We ran DFT-r2SCAN on EuCmO₄ [R-3m, #166] and found that its theoretical band gap with SOC is 0.00 eV. We ran DFT-r2SCAN on BiSn₂Ag₂ [P4/mbm, #127] and found that its theoretical band gap with SOC is 0.00 eV. When Bi₁₅YO₂₄ [Pm, #6] is calculated with DFT-HSE06, the theoretical band gap with SOC is 2.44 eV. We ran DFT-r2SCAN on GaPtSr [Pnma, #62] and found that its theoretical band gap with SOC is 0.00 eV.